First-principles data

Q: What does r2SCAN+U give for hexagonal Ba2 Mn1 O6 Tc1 in P-6m2, No. 187?
A: The largest atomic moment is 2.52 μB, the magnetisation is 0.00 T and the lead of parallel spins over the best other order is -70 meV per magnetic atom.

Task: estimate the r2SCAN+rVV10 result for tetragonal Br6 Co1 Cu1 Rb2 in I4/mmm, No. 139.
Answer: largest atomic moment 2.38 μB and magnetisation 0.00 T

Task: estimate the r2SCAN+U result for tavorite-type NaFe(SO4)F.
Answer: largest atomic moment 3.40 μB, magnetisation 0.00 T and lead of parallel spins over the best other order -18 meV per magnetic atom

Q: What does r2SCAN+rVV10 give for orthorhombic Co2 K1 Te2 in Cmmm, No. 65?
A: The largest atomic moment is 2.01 μB, the magnetisation is 0.00 T and the lead of parallel spins over the best other order is -37 meV per magnetic atom.